{"formula": "shandite Tl2Rh3S2", "case": "geometry optimized at the r²SCAN level", "xc": "LAK + Boltzmann transport with a constant mean free path", "remark": "not checked against measurements", "three-axis average of the transverse orbital MR at a field-mean free path product of 100 T nm [%]": 0.49, "three-axis average of the transverse orbital MR at a field-mean free path product of 1000 T nm [%]": 17, "longitudinal orbital magnetoresistance Δρ/ρ at Bℓ = 100 T nm, averaged over three axes [%]": 0.40, "longitudinal orbital magnetoresistance Δρ/ρ at Bℓ = 1000 T nm, averaged over three axes [%]": 13}
{"formula": "Se + Pt system (two neutral atoms in free space)", "case": "lowest electronic state found, relative to the separated-atom limit", "xc": "scalar-relativistic LDA", "remark": "not checked against measurements; lacks spin-orbit coupling, which matters here", "E_int at R = 1.1 Å [eV]": 126.8, "E_int at R = 1.2 Å [eV]": 76.60, "E_int at R = 1.3 Å [eV]": 45.40, "E_int at R = 1.4 Å [eV]": 25.75, "E_int at R = 1.5 Å [eV]": 13.30, "E_int at R = 1.6 Å [eV]": 5.417}
{"formula": "TiN(100) (clean surface)", "case": "reaction PhSH → SPh* + H* (by S-H scission, with the H going to the surface's N; PhSH = benzenethiol), 1.16 nm² supercell", "xc": "r²SCAN+rVV10", "H-N distance of the bond formed in the reaction, in the product geometry [angstrom]": 1.04}
{"formula": "O-covered Mo(110) (0.50 ML, threefold sites, 2×1)", "case": "C atom (bonded to H and 2 C; one of 2 alike) of intact adsorbed (benzene)(1,3-cyclohexadiene)ruthenium, adsorption density 0.89 nm⁻²", "xc": "r²SCAN ΔSCF on r²SCAN+rVV10 geometries", "remark": "its lab check passed, but had no case like this; partly dissociated, with a bond stretched by over 18%; at best metastable, as a reacted form is lower", "EB(C 1s) (EF = 0, calibrated to one experimental line) [eV]": 283.81}
{"formula": "SiO2/Si(001) interface", "case": "Si dangling bond (backed by three Si, a model of the Pb1 centre) with added H near the interface, 0.7 Å deep in Si, measured from interface 2", "xc": "DFT-HSE06", "remark": "one site in one model; a lower structure may be missing; this method missed its lab check", "H binding energy at fixed charge state q = 0 (free-atom reference, positive = bound) [eV]": 3.48, "BE relative to gas-phase atomic H (EF − EV = 0 in Si, positive = favorable binding) [eV]": 3.48, "Eb vs. free H atom (EF at Si midgap, positive if bound) [eV]": 3.48, "binding energy relative to an isolated H atom with the Fermi level at the Si conduction band minimum (positive = bound) [eV]": 3.30}
{"formula": "Pca2₁ HfO2", "case": "film orientation (111), biaxial strain +1%, switching mode uniform, path via Pbcm with O through the cation planes", "xc": "DFT-r2SCAN", "remark": "the same calculation in r2SCAN+rVV10 missed its lab check; real films switch at far lower fields", "ideal coercive field from the steepest point of the switching energy profile, forward [MV/cm]": 18.7, "Ec (intrinsic, max. path slope, backward) [MV/cm]": 18.7}
{"formula": "amorphous In-Ga-Zn oxide (In:Ga:Zn = 5:1:6)", "case": "Zn atom (bonded to 4 O at 1.94 to 2.02 Å) (the lower in coupling of 2 such), defect-free, quenched sample 2", "xc": "DFT-r2SCAN", "remark": "such values missed their lab check; a learned potential made the glass", "zinc-67 quadrupolar coupling C_Q [MHz]": -19.4, "ηQ": 0.83}
{"formula": "α-cristobalite SiO2(101) with 4.9 single silanols per nm²", "case": "reaction O-Zr(NMe2)3* + NH3 → O-Zr(NH2)(NMe2)2* + HNMe2 (co-reactant's ligand exchange; following O-H* + Zr(NMe2)4 → O-Zr(NMe2)3* + HNMe2; the grafted Zr is bonded to one O and one OH of the surface), 1.63 nm² cell", "xc": "transition-state theory on HSE06-D3(BJ)//r²SCAN+rVV10", "remark": "r2SCAN+rVV10 missed its lab check on barriers; a barrierless path may exist; a lower path may exist", "log rate (base 10, s⁻¹ per free site) with the gas at 1 Torr as the initial state, at 100 °C": -5.2, "log rate (base 10, s⁻¹ per free site) with the gas at 1 Torr as the initial state, at 200 °C": -3.8, "log rate (base 10, s⁻¹ per free site) with the gas at 1 Torr as the initial state, at 300 °C": -2.9, "log rate (base 10, s⁻¹ per free site) with the gas at 1 Torr as the initial state, at 400 °C": -2.2, "base-10 logarithm of the rate constant (s⁻¹) at 100 °C, with the adsorbed state as the initial state": -1.9, "base-10 logarithm of the rate constant (s⁻¹) at 200 °C, with the adsorbed state as the initial state": 1.0}
{"formula": "CoSi2", "sg": "No. 225", "case": "interstitial tantalum (Ta_i)", "xc": "DFT-r2SCAN", "ΔV_rel, 192-site supercell [Å³]": 17.8, "minimum interatomic distance between the defect atom and Si [angstrom]": 2.52, "Bader charge on the Ta point-defect atom [e]": 1.09}
{"formula": "amorphous phase of InGaZnO4 (3 K/ps quench)", "case": "O atom (bonded to 2 Ga and 1 Zn at 1.83 to 2.04 Å), pristine, quenched model 4", "xc": "r²SCAN with semicore states", "remark": "such values missed their lab check; a learned potential made the glass", "NQCC C_Q for ¹⁷O [MHz]": 4.57}
{"formula": "ZrCl4 on a GaN(0001) slab with NH2 on three out of four top Ga atoms and NH3 on the others", "case": "non-dissociative adsorption, θ = 0.95 nm⁻²", "xc": "RPBE-D3//r²SCAN+rVV10", "remark": "not checked against measurements; the slab has an unscreened polarization field", "adsorption energy, negative when adsorption is favourable [eV]": -1.39}
{"formula": "tetragonal (P42/nmc) ZrO2 with In on 3.12% of the cation sites and Nb on 3.12% of the cation sites", "case": "stress-free, one quasi-random Zr30InNbO64 cell", "xc": "DFT-r2SCAN", "remark": "the same calculation in r2SCAN+rVV10 missed its lab check", "mean static k value at fixed strain": 61.6, "smallest principal value of εr^S (static)": 18.1, "intermediate principal low-frequency dielectric constant at constant strain, ionic plus electronic": 80.1, "highest principal static relative permittivity at constant strain": 86.6}
{"formula": "NH2O⁻ attack on Si(SiH3)3-H (a cluster representing silicon) with Si–H cleavage in water", "case": "1 M etchant, 3 more waters treated explicitly, associative channel", "xc": "ωB97M-V/SMD//B3LYP-D4", "remark": "this method missed its lab check", "ΔG of the reactant complex vs. separated reactants (25 °C) [kJ/mol]": 24.8, "activation free energy from the separated reactants to the first transition state (Si–O bond formation) at 25 °C [kJ/mol]": 30.0, "relative Gibbs energy of the intermediate adduct (25 °C, separated reactants taken as zero) [kJ/mol]": 10.0, "G_rel of the second TS (Si–H bond rupture with H transfer, 25 °C, zero at the isolated reactants) [kJ/mol]": 76.2, "product-complex free energy at 25 °C, referenced to the free reactants [kJ/mol]": -35.0}
{"formula": "amorphous 5:1:3 indium-gallium-zinc oxide", "case": "In atom (bonded to 6 O at 2.17 to 2.34 Å), pristine, quenched model 4", "xc": "LAK on r²SCAN geometries", "remark": "such values missed their lab check, which had only other elements; a learned potential made the glass", "¹¹⁵In NQCC (C_Q) [MHz]": 105}
{"formula": "N on O's site in amorphous In-Ga-Zn oxide (In:Ga:Zn = 2:1:2)", "case": "Fermi level at the conduction band minimum, against ½N2 and ½O2", "xc": "DFT-r2SCAN", "remark": "a learned potential made the glass; not checked against measurements, and a related check on crystals missed", "standard deviation of the formation energy over sites, charge state +1 [eV]": 0.42, "standard deviation of the formation energy over sites, charge state -1 [eV]": 0.25}
{"formula": "CH3C* adlayer on ε-TaN(10-11) (N termination)", "case": "surface cell area 1.12 nm²", "xc": "r²SCAN+rVV10//rev-vdW-DF2", "remark": "not checked against measurements; the surface itself rearranges; a forced packing, past saturation", "adsorbate formation energy averaged over the layer, 11.6 nm⁻², with chemical potentials set by CH4(g) and H2(g) [eV]": 2.75}